amorphous-phase InGaZnO₄, O atom (neighbours Ga at 1.95 Å (which has 5 O), Zn at 2.06 Å (4 O), In at 2.12 Å (5 O), In at 2.29 Å (5 O); 1.58 Å from the defect) at an O vacancy (charge +2; the missing O was bonded to 1 In, 1 Ga and 2 Zn; nearest metals Ga at 2.0 Å, Zn at 2.1 Å, Zn at 2.2 Å, In at 2.4 Å and Ga at 3.5 Å), convolved with a 1 eV broadening function, energies calibrated on the observed peak of ZnO by LAK with a full core hole on r2SCAN geometries (remark: such values missed their lab check; a learned potential made the glass) => peak energy of the O K-edge absorption (5th of 5 peaks) 545.0 eV